Q: What does r2SCAN give for an unsupported nanowire of diameter 1.5 nm with its axis along [100], made of Al3Os2 (I4/mmm) (modeled as a periodic Al24Os16 cell of 40 atoms) (remark: not checked against measurements; magnetic here, unlike the bulk, perhaps spuriously)?
A: The excess energy with respect to bulk at 0 K is 0.549 eV per atom and the excess energy per unit nominal surface area at 0 K is 2.41 J m-2.

Q: What does rev-vdW-DF2 give for atomic H adsorbed on Si-terminated PtSi(011) (axes b < a < c) precovered with 5.1 F per nm² (1.58 nm² cell)?
A: The shortest H–Pt bond length between adsorbate and surface is 1.62 Å.

Q: What does DD-r²SCAN give for the complex formed by N replacing O and Mg replacing Sc (N(O)–Mg(Sc)) in cubic O3Sc2 (Ia-3) (ground-state configuration in each charge state) (remark: not checked against measurements)?
A: The relaxation volume for q = +2, E_F at the VBM is 4.8 Å^3 and the relaxation volume of the defect with charge +2, electron chemical potential at the CBM is 7.4 Å^3.

Task: estimate the r²SCAN on r²SCAN+rVV10 geometries result for a surface Co atom (bonded to 9 Co, and to O of the adsorbate; 0.1 Å above the adsorbate-free surface's top heavy atom) beside intact adsorbed H2O2 on uncovered (0001) face of cobalt (coverage 1.19 × 10¹⁴ cm⁻²) (remark: at best metastable, as a reacted form is lower).
Answer: ground-state QTAIM charge of Co 0.15 e, Bader atomic charge q(Co) in the core-hole final state, hole charge counted 0.03 e, ground-state μ_spin(Co) 1.85 μB and μ_spin(Co) with the core hole 0.56 μB

Task: estimate the PBEsol on HSE06 geometries result for C on O's site next to Hf on Zr's site in monoclinic ZrO2 (P21/c) (charge +1, spin 1/2, on the O site with 3 Zr at a mean 2.09 Å, about C1 symmetry, nucleus: Hf with 6 O at 2.08 to 2.27 Å and 1 C at 2.22 Å, part of the defect, 2.22 Å from the atom with the most spin).
Answer: atomic spin population (Voronoi partitioning) 0.022 electrons

Task: estimate the r²SCAN+rVV10 result for the band of the Hf-N stretch of N bonded to two C and Hf (mixed with the motion of the slab's own bonds; the lower in wavenumber of 2 such; one mode per cell) at the reacting site after the step N-H* + Hf(NEtMe)4 → N-Hf(NEtMe)3* + HNEtMe on silicon (100)-(2×1) surface with one NH2 group and one hydrogen atom per dimer and the groups lined up on one side of the row (cell area 1.2 nm²) (remark: the product may have lower forms; less sure, as it couples to atoms that were held).
Answer: participation of the named motion in the band 17 %

Task: estimate the rev-vdW-DF2 result for CH3 adsorbed on Si-terminated IrSi(011) (axes b < a < c) precovered with 8.9 CH3 per nm² (surface cell area 1.57 nm²) (remark: the layer has a lower arrangement that the search missed).
Answer: shortest C–Ir bond length between adsorbate and surface 2.15 Å and max. C-H bond length (adsorbate) 1.10 Å

Task: estimate the PBE0-D3(BJ) on r²SCAN+rVV10 geometries result for one NH3 molecule in GeO2 glass (at one cell's bottleneck, in a ring of 11 Ge and 11 O atoms, centred 2.21 Å from the nearest atom of the undisturbed glass, closest contact H to O 1.84 Å) (remark: not checked against measurements; a learned potential made the glass; a lower path may be missing).
Answer: E_a for permeation (highest transition state on the easiest route through the glass vs. the free gas) 0.29 eV and diffusion energy barrier ΔE_diff (top of the easiest pathway through the glass, with the lowest-energy site as zero) 1.38 eV

Q: What does rev-vdW-DF2 give for the reaction Si3H8* → SiH3SiH2SiH2* + H* on Co/Si-terminated CoSi(100) precovered with 1.3 iPr-amd per nm² (1.56 nm² cell, iPr-amd: N,N'-diisopropylacetamidinate) (remark: this method missed its lab check on clean surfaces' barriers; an adsorbate has partly split; an adsorbed state may be short-lived; it may split as it lands; no saddle, as the path falls straight to the products)?
A: The proposed-path barrier height above the adsorbed initial state is 0.23 eV.

Q: What does binary-encounter-Bethe (BEB) theory on G0W0 levels//ωB97X-D3(BJ) give for gaseous ZrOCl2 (name: dichlorooxozirconium) (remark: not checked against measurements)?
A: The electron-impact ionisation rate coefficient for Maxwellian electrons at kT = 2 eV is 2.2e-16 m³/s, the electron-impact ionisation rate coefficient for Maxwellian electrons at kT = 3 eV is 2.2e-15 m³/s, the electron-impact ionisation rate coefficient for Maxwellian electrons at kT = 5 eV is 1.6e-14 m³/s and the electron-impact ionisation rate coefficient for Maxwellian electrons at kT = 10 eV is 8.7e-14 m³/s.

Task: estimate the rev-vdW-DF2//r²SCAN+rVV10 result for the reaction As4(g) → As4* (adsorption of a growth species) on clean (110) surface of GaP (1.25 nm² supercell) (remark: not checked against measurements).
Answer: binding energy of the adsorbate (negative if bound) -0.70 eV

Q: What does PBEsol ΔSCF on r²SCAN+rVV10 geometries give for an N atom (in C11H24HfN3, which has no bond to the surface; bonded to 2 C and Hf; one of 2 alike) of reacted HfCp(NMe2)3 (turned into C11H24HfN3 (with H from the slab, with no bond to the surface)) on Ru(0001) slab with H adatoms in threefold fcc sites at full monolayer coverage (coverage 0.99 × 10¹⁴ cm⁻²) (remark: not checked against measurements; other products may be lower; the hole is probably overscreened in this small cell; a charge-transfer final state, so the main line may lie higher)?
A: The core-level N 1s binding-energy shift (relative to N bonded to 2 C and Hf in gaseous HfCp(NMe2)3, a mean over 3 such atoms, after adding the adsorbate-free surface's work function) is 1.23 eV.

Q: What does HSE06 give for Sc on Al's site next to a vacancy of Al in wurtzite AlN (P63mc) (charge 0, spin 3/2, about Cs symmetry)?
A: The total net spin on aluminum atoms is 0.02 electrons, the total net spin on nitrogen atoms is 2.99 electrons and the total net spin on scandium atoms is -0.01 electrons.

Q: What does HSE06 give for Pt replacing Sn (Pt(Sn)) in rutile O2Sn (charge +1, spin 1/2, about D2h symmetry, nucleus: Sn with 6 O at 2.06 to 2.11 Å, 3.73 Å from the atom with the most spin, mean of 4 alike) (remark: the isotropic part lacks core polarization)?
A: The principal ¹¹⁹Sn hyperfine coupling constant of smallest magnitude is 7.03 MHz, the ¹¹⁹Sn hyperfine A-tensor eigenvalue with the second-largest absolute value is 7.53 MHz and the largest-magnitude ¹¹⁹Sn A-tensor principal component is 8.01 MHz.

Q: What does r2SCAN give for O interstitial defect in amorphous InGaZnO4 (at a site where it rests at charge 0 as a peroxide ion, with O bonded to Ga at 1.87 Å, Zn at 2.24 Å, and O bonded to Zn at 2.02 Å, Zn at 2.17 Å, In at 2.31 Å, Fermi level at the conduction band minimum, against ½O2) (remark: a learned potential made the glass; not checked against measurements, and a related check on crystals missed; one site in one model)?
A: The formation energy of the defect in the -2 charge state is -0.83 eV.

Q: What does HSE06 ΔSCF give for an O atom (bonded to 2 Si at 1.65 Å with an angle of 116°; bonded to the added Si; 1.6 Å into the amorphous SiO2 from the interface) at Si on C's site (charge 0; 0.2 Å into the amorphous SiO2 from the interface) in a stack of SiO2 film on (1-100)-oriented 4H-SiC (remark: atoms' shifts narrowly missed their lab check; one small model of the interface)?
A: The ΔE_B(O 1s) relative to the same atom in the defect-free system is -0.31 eV.